Crystal & Case & Theory & Remark & ⁹¹Zr dipolar hyperfine term T (A∥ = a$_{iso}$ + 2T) [MHz] \\
\hline
monoclinic zirconium oxide & Sc–H complex ($\mathrm{Sc_{Zr}}$–$\mathrm{H_{i}}$), charge -1, spin 1/2, about C1 symmetry, nucleus: Zr with 7 O at 2.04 to 2.29 Å, 3.39 Å from the atom with the most spin & DD-PBE0 on HSE06 geometries & hardly checked against measurements for such a metal; this charge is never the stable one; the orbital term is left out, and may be large; the isotropic part lacks core polarization & -1.66 \\